First-principles data

hexagonal TiRhAs(10$\bar{1}$0) slab (P$\bar{6}$2m, no. 189), 16.7 Å thick film
functional: r²SCAN
surface energy: 1.99 J/m²